Simulation summary

| Crystal | Space group | Functional | Remark | mh* (harmonic average over directions) [m_0] |
|---|---|---|---|---|
| Ba2ZrPbO6 | Fm-3m | PBE | doubtful | 1.294 |